Computed values

At the HSE06 + SOC level, holes in ZnTa2O6 (space group Imm2) shows a thermopower at 900 K for a doping level of 1e+18 cm⁻³ of 776 μV K⁻¹, a thermopower at 900 K for a doping level of 1e+19 cm⁻³ of 578 μV K⁻¹, a thermopower at 900 K for a doping level of 1e+20 cm⁻³ of 381 μV K⁻¹ and a thermopower at 900 K for a doping level of 1e+21 cm⁻³ of 190 μV K⁻¹.

According to r2SCAN + SOC, hole carriers in orthorhombic GaZn2O2N (space group Cmc21) has a thermopower at 900 K for a doping level of 1e+18 cm⁻³ of 817 μV K⁻¹, a thermopower at 900 K for a doping level of 1e+19 cm⁻³ of 619 μV K⁻¹, a thermopower at 900 K for a doping level of 1e+20 cm⁻³ of 422 μV K⁻¹ and a thermopower at 900 K for a doping level of 1e+21 cm⁻³ of 233 μV K⁻¹.

According to r2SCAN + SOC, hole carriers in wolframite-type magnesium molybdate has a thermopower at 900 K for a doping level of 1e+18 cm⁻³ of 853 μV K⁻¹, a thermopower at 900 K for a doping level of 1e+19 cm⁻³ of 654 μV K⁻¹, a thermopower at 900 K for a doping level of 1e+20 cm⁻³ of 456 μV K⁻¹ and a thermopower at 900 K for a doping level of 1e+21 cm⁻³ of 258 μV K⁻¹.

At the r2SCAN + SOC level, hole carriers in cubic SnPdZr (space group F-43m) (remark: The undoped crystal's own electrons and holes change the coefficient by 10 μV/K or more up to 10¹⁹ per cm³ at 600 K and up to 10²⁰ at 900 K, and the second set's often at heavier doping and lower temperature too. Those values, of which some even have their sign reversed, hang on the gap, and on giving electrons and holes the same relaxation time. HSE06 gives these bands a gap of 0.63 eV) shows a thermopower at 900 K for a doping level of 1e+18 cm⁻³ of -66 μV K⁻¹, a thermopower at 900 K for a doping level of 1e+19 cm⁻³ of 117 μV K⁻¹, a thermopower at 900 K for a doping level of 1e+20 cm⁻³ of 318 μV K⁻¹ and a thermopower at 900 K for a doping level of 1e+21 cm⁻³ of 153 μV K⁻¹.

At the r2SCAN + SOC level, hole carriers in monoclinic SbO2F (space group Cc) (remark: The holes are so heavy that they may hop rather than move in bands, which the calculation assumes) shows a thermopower at 900 K for a doping level of 1e+18 cm⁻³ of 904 μV K⁻¹, a thermopower at 900 K for a doping level of 1e+19 cm⁻³ of 706 μV K⁻¹, a thermopower at 900 K for a doping level of 1e+20 cm⁻³ of 507 μV K⁻¹ and a thermopower at 900 K for a doping level of 1e+21 cm⁻³ of 310 μV K⁻¹.

According to r2SCAN + SOC, hole carriers in orthorhombic Li2KBO3 (space group Pnma) (remark: The holes are so heavy that they may hop rather than move in bands, which the calculation assumes) has a thermopower at 900 K for a doping level of 1e+18 cm⁻³ of 835 μV K⁻¹, a thermopower at 900 K for a doping level of 1e+19 cm⁻³ of 636 μV K⁻¹, a thermopower at 900 K for a doping level of 1e+20 cm⁻³ of 438 μV K⁻¹ and a thermopower at 900 K for a doping level of 1e+21 cm⁻³ of 236 μV K⁻¹.

According to HSE06 + SOC, holes in SiTeS (space group P21/c) has a thermopower at 900 K for a doping level of 1e+18 cm⁻³ of 798 μV K⁻¹, a thermopower at 900 K for a doping level of 1e+19 cm⁻³ of 599 μV K⁻¹, a thermopower at 900 K for a doping level of 1e+20 cm⁻³ of 401 μV K⁻¹ and a thermopower at 900 K for a doping level of 1e+21 cm⁻³ of 204 μV K⁻¹.

According to r2SCAN + SOC, electrons in In2GeTe4 (space group I-4) (remark: The undoped crystal's own electrons and holes change the coefficient by 10 μV/K or more up to 10¹⁸ per cm³ at 600 K and up to 10¹⁹ at 900 K, and the second set's often at heavier doping and lower temperature too. Those values hang on the gap, and on giving electrons and holes the same relaxation time. r2SCAN usually makes a gap too narrow. HSE06 gives these bands a gap of 0.99 eV) has a thermopower at 900 K for a doping level of 1e+18 cm⁻³ of -145 μV K⁻¹, a thermopower at 900 K for a doping level of 1e+19 cm⁻³ of -412 μV K⁻¹, a thermopower at 900 K for a doping level of 1e+20 cm⁻³ of -334 μV K⁻¹ and a thermopower at 900 K for a doping level of 1e+21 cm⁻³ of -156 μV K⁻¹.

At the HSE06 + SOC level, holes in quartz-type BAsO4 (space group P3121) (remark: The holes are so heavy that they may hop rather than move in bands, which the calculation assumes) shows a thermopower at 900 K for a doping level of 1e+18 cm⁻³ of 884 μV K⁻¹, a thermopower at 900 K for a doping level of 1e+19 cm⁻³ of 686 μV K⁻¹, a thermopower at 900 K for a doping level of 1e+20 cm⁻³ of 487 μV K⁻¹ and a thermopower at 900 K for a doping level of 1e+21 cm⁻³ of 288 μV K⁻¹.

At the r2SCAN + SOC level, hole carriers in 6H-zinc(II) selenide shows a thermopower at 900 K for a doping level of 1e+18 cm⁻³ of 649 μV K⁻¹, a thermopower at 900 K for a doping level of 1e+19 cm⁻³ of 452 μV K⁻¹, a thermopower at 900 K for a doping level of 1e+20 cm⁻³ of 260 μV K⁻¹ and a thermopower at 900 K for a doping level of 1e+21 cm⁻³ of 114 μV K⁻¹.

At the HSE06 + SOC level, hole carriers in cubic Rh3ScC (space group Pm-3m) shows a thermopower at 900 K for a doping level of 1e+18 cm⁻³ of 62 μV K⁻¹, a thermopower at 900 K for a doping level of 1e+19 cm⁻³ of 66 μV K⁻¹, a thermopower at 900 K for a doping level of 1e+20 cm⁻³ of 97 μV K⁻¹ and a thermopower at 900 K for a doping level of 1e+21 cm⁻³ of 133 μV K⁻¹.

According to HSE06 + SOC, holes in MgHg2Te3 (space group Cmc21) has a thermopower at 900 K for a doping level of 1e+18 cm⁻³ of 554 μV K⁻¹, a thermopower at 900 K for a doping level of 1e+19 cm⁻³ of 421 μV K⁻¹, a thermopower at 900 K for a doping level of 1e+20 cm⁻³ of 232 μV K⁻¹ and a thermopower at 900 K for a doping level of 1e+21 cm⁻³ of 79 μV K⁻¹.

According to r2SCAN + SOC, holes in δ′-NbN (space group P63/mmc) (remark: The undoped crystal's own electrons and holes change the coefficient by 10 μV/K or more up to 10²¹ per cm³ at 300 K, up to 10²¹ at 600 K and up to 10²¹ at 900 K, and the second set's often at heavier doping and lower temperature too. Those values hang on the overlap, and on giving electrons and holes the same relaxation time. r2SCAN can close a real gap. HSE06 gives these bands no gap) has a thermopower at 900 K for a doping level of 1e+18 cm⁻³ of 17 μV K⁻¹, a thermopower at 900 K for a doping level of 1e+19 cm⁻³ of 17 μV K⁻¹, a thermopower at 900 K for a doping level of 1e+20 cm⁻³ of 18 μV K⁻¹ and a thermopower at 900 K for a doping level of 1e+21 cm⁻³ of 20 μV K⁻¹.

At the r2SCAN + SOC level, mobile electrons in monoclinic WScN3 (space group P21/m) shows a thermopower at 900 K for a doping level of 1e+18 cm⁻³ of -650 μV K⁻¹, a thermopower at 900 K for a doping level of 1e+19 cm⁻³ of -453 μV K⁻¹, a thermopower at 900 K for a doping level of 1e+20 cm⁻³ of -266 μV K⁻¹ and a thermopower at 900 K for a doping level of 1e+21 cm⁻³ of -130 μV K⁻¹.

According to HSE06 + SOC, mobile electrons in rhombohedral Cs3B12H12Cl (space group R-3m) has a thermopower at 900 K for a doping level of 1e+18 cm⁻³ of -552 μV K⁻¹, a thermopower at 900 K for a doping level of 1e+19 cm⁻³ of -357 μV K⁻¹, a thermopower at 900 K for a doping level of 1e+20 cm⁻³ of -185 μV K⁻¹ and a thermopower at 900 K for a doping level of 1e+21 cm⁻³ of -82 μV K⁻¹.

According to r2SCAN + SOC, holes in Ca6HfO8 (space group Fm-3m) has a thermopower at 900 K for a doping level of 1e+18 cm⁻³ of 872 μV K⁻¹, a thermopower at 900 K for a doping level of 1e+19 cm⁻³ of 674 μV K⁻¹, a thermopower at 900 K for a doping level of 1e+20 cm⁻³ of 475 μV K⁻¹ and a thermopower at 900 K for a doping level of 1e+21 cm⁻³ of 278 μV K⁻¹.

According to r2SCAN + SOC, mobile electrons in orthorhombic GaPtCuO4 (space group Imma) (remark: The undoped crystal's own electrons and holes change the coefficient by 10 μV/K or more up to 10¹⁹ per cm³ at 600 K and up to 10²⁰ at 900 K, and the second set's often at heavier doping and lower temperature too. Those values hang on the gap, and on giving electrons and holes the same relaxation time. r2SCAN usually makes a gap too narrow. HSE06 gives these bands a gap of 1.43 eV) has a thermopower at 900 K for a doping level of 1e+18 cm⁻³ of -307 μV K⁻¹, a thermopower at 900 K for a doping level of 1e+19 cm⁻³ of -314 μV K⁻¹, a thermopower at 900 K for a doping level of 1e+20 cm⁻³ of -281 μV K⁻¹ and a thermopower at 900 K for a doping level of 1e+21 cm⁻³ of -155 μV K⁻¹.

At the r2SCAN + SOC level, hole carriers in orthorhombic RhTaSi (space group Pnma) (remark: The undoped crystal's own electrons and holes change the coefficient by 10 μV/K or more up to 10²¹ per cm³ at 300 K, up to 10²¹ at 600 K and up to 10²¹ at 900 K, and the second set's often at heavier doping and lower temperature too. Those values hang on the overlap, and on giving electrons and holes the same relaxation time. HSE06 gives these bands no gap) shows a thermopower at 900 K for a doping level of 1e+18 cm⁻³ of 1 μV K⁻¹, a thermopower at 900 K for a doping level of 1e+19 cm⁻³ of 1 μV K⁻¹, a thermopower at 900 K for a doping level of 1e+20 cm⁻³ of 3 μV K⁻¹ and a thermopower at 900 K for a doping level of 1e+21 cm⁻³ of 12 μV K⁻¹.

According to r2SCAN + SOC, electrons in CuInSeS (space group Cc) (remark: The undoped crystal's own electrons and holes change the coefficient by 10 μV/K or more up to 10¹⁸ per cm³ at 600 K and up to 10¹⁹ at 900 K, and the second set's often at heavier doping and lower temperature too. Those values hang on the gap, and on giving electrons and holes the same relaxation time. r2SCAN usually makes a gap too narrow. HSE06 gives these bands a gap of 1.00 eV) has a thermopower at 900 K for a doping level of 1e+18 cm⁻³ of -108 μV K⁻¹, a thermopower at 900 K for a doping level of 1e+19 cm⁻³ of -128 μV K⁻¹ and a thermopower at 900 K for a doping level of 1e+20 cm⁻³ of -69 μV K⁻¹.

According to HSE06 + SOC, hole carriers in tetragonal Ti7ZrBa8O24 (space group I4mm) has a thermopower at 900 K for a doping level of 1e+18 cm⁻³ of 753 μV K⁻¹, a thermopower at 900 K for a doping level of 1e+19 cm⁻³ of 555 μV K⁻¹, a thermopower at 900 K for a doping level of 1e+20 cm⁻³ of 357 μV K⁻¹ and a thermopower at 900 K for a doping level of 1e+21 cm⁻³ of 164 μV K⁻¹.

At the HSE06 + SOC level, hole carriers in monoclinic NbCa7Si2N9 (space group P21/m) shows a thermopower at 900 K for a doping level of 1e+18 cm⁻³ of 744 μV K⁻¹, a thermopower at 900 K for a doping level of 1e+19 cm⁻³ of 545 μV K⁻¹, a thermopower at 900 K for a doping level of 1e+20 cm⁻³ of 348 μV K⁻¹ and a thermopower at 900 K for a doping level of 1e+21 cm⁻³ of 156 μV K⁻¹.

At the r2SCAN + SOC level, electrons in AlVO4 (space group I-4) shows a thermopower at 900 K for a doping level of 1e+18 cm⁻³ of -856 μV K⁻¹, a thermopower at 900 K for a doping level of 1e+19 cm⁻³ of -658 μV K⁻¹, a thermopower at 900 K for a doping level of 1e+20 cm⁻³ of -459 μV K⁻¹ and a thermopower at 900 K for a doping level of 1e+21 cm⁻³ of -260 μV K⁻¹.

At the HSE06 + SOC level, hole carriers in cubic yttrium oxyfluoride (space group F-43m) shows a thermopower at 900 K for a doping level of 1e+18 cm⁻³ of 990 μV K⁻¹, a thermopower at 900 K for a doping level of 1e+19 cm⁻³ of 792 μV K⁻¹, a thermopower at 900 K for a doping level of 1e+20 cm⁻³ of 593 μV K⁻¹ and a thermopower at 900 K for a doping level of 1e+21 cm⁻³ of 395 μV K⁻¹.

According to HSE06 + SOC, hole carriers in tetragonal Sr2SeS (space group P4/mmm) has a thermopower at 900 K for a doping level of 1e+18 cm⁻³ of 672 μV K⁻¹, a thermopower at 900 K for a doping level of 1e+19 cm⁻³ of 475 μV K⁻¹, a thermopower at 900 K for a doping level of 1e+20 cm⁻³ of 283 μV K⁻¹ and a thermopower at 900 K for a doping level of 1e+21 cm⁻³ of 134 μV K⁻¹.